Simulation summary

Within r2SCAN+rVV10, the reaction [C4H7O2]* + Ru(tmm)(CO)3 → [C4H7O2]Ru(tmm)(CO)2* + CO (Ru(tmm)(CO)3 = tricarbonyl(trimethylenemethane)ruthenium) at a full inhibitor layer of butanoic acid (bound by nPrCOOH + OH* → C4H7O2* + H2O; 3.4 per nm²) on amorphous SiO2 with 4.1 OH per nm² (1.45 nm² cell) (remark: an unconfirmed saddle; one patch of a glass that a learned potential made; the slab has a lower form) is found to have a Bader charge of the reacting O atom at the transition state of -1.22 e, a Bader charge of the reacting Ru atom at the transition state of 0.90 e and a Bader charge of the reacting C atom at the transition state of 1.17 e. Adsorbed atomic O on the (0001) surface of Ru (P63/mmc) (unreconstructed, with the B step (close-packed, with a triangular microfacet), on the vicinal (01-19) surface with terraces 10.5 Å wide on average, between A and B steps in turn, one O per 8.1 Å of step, with O at the step, bonded to 2 Ru of the step's edge) was studied in DFT-PBEsol (remark: not checked against measurements), where its energy relative to its best terrace site equals -0.09 eV. An O atom (bonded to 1 In and 2 Ga at 1.87 to 2.15 Å) in a-InGaZnO₄ cooled at a rate of 270 × 10¹² K/s (defect-free quenched configuration #8) was studied in LAK on r2SCAN geometries (remark: such values missed their lab check; a learned potential made the glass), where its quadrupole coupling C_Q of ¹⁷O equals 5.33 MHz. Within RPBE//rev-vdW-DF2, surface decomposition of AlHCl* to AlCl* + H* on the Al termination of Al₃Ti(110) (remark: this method puts whole depositions too far uphill) is found to have a reaction energy (each species adsorbed separately) of 0.12 eV. Within HSE06-D3(BJ)//r2SCAN+rVV10, the reaction GeH3SiH3(g) + H* → SiH3* + GeH4(g) (exchange with a surface group; the molecule's Si atom gives one of its own H atoms to the leaving group, and takes the surface's) at a surface Si atom on H:Si(110) surface (periodic cell with a 1.25 nm² cross section) (remark: its k-points omit Γ, so the gap may be too wide) is found to have a computed gap of the thin slab with its surface states (before the step) of 2.51 eV, a highest occupied level of the slab (before the step, relative to vacuum) of -5.53 eV, a lowest unoccupied level of the slab (before the step, relative to vacuum) of -3.02 eV, a computed gap of the thin slab with its surface states (at the transition state) of 2.51 eV, a computed gap of the thin slab with its surface states (after the step, with any gaseous product gone) of 2.49 eV and a highest occupied level of the slab (after the step, with any gaseous product gone, relative to vacuum) of -5.55 eV. Within transition-state theory on r2SCAN+rVV10, the reaction H2 → H* + H* on clean (110) facet of Mo (1.12 nm² supercell, gas pressure 10 Pa) (remark: this method missed its lab check on barriers; assumes that the H is carried off) is found to have a log10 of the net rate per site in s⁻¹, ignoring competing reactions (150 °C) of 5.3, a log10 of the net rate per site in s⁻¹, ignoring competing reactions (250 °C) of 5.2, a log10 of the net rate per site in s⁻¹, ignoring competing reactions (350 °C) of 5.2 and a log10 of the net rate per site in s⁻¹, ignoring competing reactions (450 °C) of 5.1. Within r2SCAN+rVV10, one NO molecule in hydrogenated amorphous silicon, with 10% H (modelled as H12Si108) (at one cell's lowest site, centred 2.53 Å from the nearest atom of the undisturbed glass, closest contact N to Si 2.02 Å, at rest) (remark: a learned potential made the glass; the search can miss sites where the gas takes an electron or reacts; for the intact gas, which may also react with the glass; the gas is partly an ion, which semilocal DFT favours) is found to have a Bader charge of the molecule of -0.76 e, a share of the free molecule's spin that stays on it of 0.85, a bond length in the molecule of 1.223 Å, a largest displacement of an atom of the glass of 0.14 Å and a strain energy of the glass of 0.15 eV. An O atom (bonded to 4 Ga; 2.96 Å from the defect) at interstitial H (charge -1; as a hydroxyl; nearest metals Ga at 2.4 Å, Ga at 2.4 Å, Ga at 2.5 Å, Ga at 2.8 Å and Ga at 3.2 Å) in amorphous Ga2O3 was studied in DFT-r2SCAN (remark: not checked against measurements; a learned potential made the glass; metals trap two of the electrons, and in HSE06 such forms are almost never as stable as charge +1; includes a lasting rearrangement of the glass; without the cell's charged background, about 0.2 eV higher per unit of positive charge; with the core hole its sign may differ), where its initial-state O 1s binding-energy shift (relative to its element's mean in the defect-free film) equals 0.14 eV and its initial-state O 1s binding-energy shift (relative to the same atom without the defect) equals -0.53 eV.